scalar-relativistic r²SCAN predicts that an isolated pair of neutral Y and Ag atoms (lowest electronic state found) has an energy of the next electron configuration found above the lowest (1.5 Å apart) of 0.01 eV, an energy of the next electron configuration found above the lowest (1.6 Å apart) of 0.09 eV, an energy of the next electron configuration found above the lowest (1.8 Å apart) of 0.02 eV, an energy of the next electron configuration found above the lowest (2 Å apart) of 0.06 eV, an energy of the next electron configuration found above the lowest (2.2 Å apart) of 0.10 eV and an energy of the next electron configuration found above the lowest (2.4 Å apart) of 0.13 eV.
DD-PBE0 on HSE06 geometries gives the (F_i + Al_Hf) complex in monoclinic HfO2 [No. 14] (charge -1, spin 1/2, about C1 symmetry, nucleus: O with 3 Hf at 2.06 to 2.13 Å, 2.49 Å from the atom with the most spin) (remark: this charge is never the stable one) an isotropic ¹⁷O hyperfine coupling a of -6.31 MHz, an axial ¹⁷O hyperfine coupling b (A∥ = a + 2b) of -6.19 MHz and a net spin on the atom (in its Voronoi cell) of 0.034 electrons.
r2SCAN meta-GGA gives an isolated [001] nanowire with a diameter of 1.28 nm, made of WSi2 [No. 139] (75-atom W25Si50 repeat unit) (remark: this method missed its lab check on elements' work functions) a work function of 4.43 eV.
r2SCAN meta-GGA predicts that an O vacancy with added H near the interface of amorphous Al2O3 on amorphous SiO2 (1.2 Å into the amorphous Al2O3 from interface 1) (remark: one site in one model; a nearby site is lower; a lower state of another sort isn't counted; includes a wider rearrangement of the stack; a lower structure may be missing; not checked against measurements) has a passivation reaction energy (negative if exothermic) exchanging atoms with H2 molecules (Fermi level at mid-gap of amorphous Al2O3) of -0.60 eV.
r²SCAN+rVV10 predicts that CoCp2 adsorbed on Si(111), with one H on each top Si atom (coverage 0.87 per nm², intact) (remark: not checked against measurements; the gap nearly closes, so it's sensitive to the cell and method) has an adsorption energy (negative if bound) of -0.40 eV.
r²SCAN on r²SCAN+rVV10 geometries predicts that a polar o-phase (Pca21) HfO2 (100) film with 6 layers of metal ions and vacuum on both sides (polar axis c, 1×2 cell, bare, doped with 1 Si for Hf per 51 Å² cell, dopants in the middle layers) (remark: not checked against measurements; includes the doped film's leaving its phase) has a solution energy (taking up α-cristobalite and giving off monoclinic HfO2) of 0.439 eV per Si and a magnitude of the change on doping in the vacuum-level step of 0.08 eV.
r²SCAN+rVV10 gives a polar o-phase (Pca21) Hf0.5Zr0.5O2 (011) film with 6 layers of metal ions and vacuum on both sides (polar direction c, Hf/Zr/Hf/Zr plane sequence, per 37 Å² cell the positive face gains 1 F⁻ and the negative face has as many O replaced with F) (remark: not checked against measurements) a mean bond length of F bound to 2 cations (at the polarization's negative face) of 2.20 Å, a mean Bader charge of F bound to 2 cations (at the polarization's negative face) of -0.78 e, a mean bond length of O bound to 2 cations (at the polarization's negative face) of 2.02 Å, a mean Bader charge of O bound to 2 cations (at the polarization's negative face) of -1.27 e, a mean bond length of O bound to 3 cations (at the polarization's negative face) of 2.12 Å and a mean Bader charge of O bound to 3 cations (at the polarization's negative face) of -1.31 e.
r²SCAN+rVV10 predicts that the reaction SiH4(g) + H* → SiH3* + H2(g) (exchange with a surface group; the molecule's Si atom gives one of its own H atoms to the leaving group, and takes the surface's) at a surface Si atom at a step's edge on bilayer-stepped 4H-SiC(000-1):H surface (2.62 nm² surface cell) has a length of the new Si-Si bond in the product of 2.39 Å and a length of the new Si-H bond in the product of 1.49 Å.
DFT (PBEsol) gives interstitial F diffusion in zinc blende ZnS (path: the lowest for long-range travel, charge -1) (remark: not checked against measurements) a lowest principal value of the saddle's elastic dipole less the ground state's orientation average (positive if it expands the crystal) of -4.2 eV, a middle principal value of the saddle's elastic dipole less the ground state's orientation average (positive if it expands the crystal) of -2.3 eV and a highest principal value of the saddle's elastic dipole less the ground state's orientation average (positive if it expands the crystal) of 2.8 eV.
RPBE//rev-vdW-DF2 gives an adlayer of CHC on Si-terminated PtSi(011) (axes b < a < c) (1.58 nm² cell) (remark: not checked against measurements; the surface itself rearranges) a mean formation energy per adsorbate (7.6 per nm², against CH4(g) and H2(g)) of 4.36 eV, a mean formation energy per adsorbate (10.1 per nm², against CH4(g) and H2(g)) of 4.67 eV and a mean formation energy per adsorbate (10.8 per nm², against CH4(g) and H2(g)) of 4.72 eV.
r²SCAN+rVV10 gives a C atom (in C5H7O2; bonded to H and 2 C) of reacted acetylacetone (enol) (split into C5H7O2 (on Zr) and H (on O)) on OH-terminated m-ZrO2(-111) (4.5 bridging OH nm⁻²) (θ = 0.75 nm⁻²) (remark: other products may be lower) a bond length C-H of 1.08 Å, a bond length C-C of 1.40 Å and a height above the adsorbate-free surface's top heavy atom of 2.1 Å.
r²SCAN+rVV10 predicts that MoF6 adsorbed on a full inhibitor layer of acetic acid (bound by AcOH + NH2* → C2H3O2* + NH3; 4.3 per nm²), less one molecule per cell, on non-crystalline Si3N4 with 4.3 surface NH2 and 4.3 surface NH per square nanometer (1.16 nm² supercell) (remark: not checked against measurements; one patch of a glass that a learned potential made; the slab has a lower form) has a molecular adsorption energy (negative if bound) of -0.90 eV.
rev-vdW-DF2//r²SCAN+rVV10 gives the reaction BuPO3H2 → O2P(OH)Bu* + H* (by O-H scission; BuPO3H2 = butylphosphonic acid) on amorphous WO3 with 4.1 × 10¹⁴ OH/cm² (model of W native oxide) (1.46 nm² supercell) (remark: r2SCAN+rVV10 missed its lab check on barriers; a lower path may exist; one patch of a glass that a learned potential made) an activation barrier (from the adsorbed state) of 0.50 eV and a transition-state energy (relative to the separated reactants) of -1.07 eV.
transition-state theory on rev-vdW-DF2//r²SCAN+rVV10 gives bis(2,4-dimethylpentadienyl)ruthenium adsorbed on bare Mo(110) (1.12 nm² cell, gas at 10 Pa) (remark: this method missed its lab check on desorption; the adsorbed molecule has a nearly broken bond) a log10 of the equilibrium fractional coverage by the intact molecule, ignoring reactions (250 °C) of 0.0.
transition-state theory on r²SCAN+rVV10 gives the reaction BuCCH → C6H9* + H* (by C-H scission; BuCCH = 1-hexyne) on bare Cu(111) (0.88 nm² cell, gas at 10 Pa) (remark: this method missed its lab check on sticking probabilities) a Arrhenius activation energy of the reaction from the adsorbed state (250 °C) of 1.48 eV, a log10 of the prefactor of the reaction from the adsorbed state in s⁻¹ (250 °C) of 14.2, a log10 of the rate constant of the reaction from the adsorbed state in s⁻¹ (250 °C) of 0.0, a log10 of the reverse rate constant in s⁻¹ (250 °C) of 2.9 and a log10 of the reaction probability per collision (250 °C) of -0.2.
r²SCAN+rVV10 predicts that HBr-adsorbed rutile TiO2(110) (surface density 7.8 HBr nm⁻², no preadsorbed species) (1.15 nm² surface cell) (remark: from a provisional projection; sensitive to the slab's thickness) has a mean Br-Ti ICOHP (added Br bonded to 1 Ti) of -4.13 eV and a mean Br-Ti bond order ICOBI (added Br bonded to 1 Ti) of 0.99.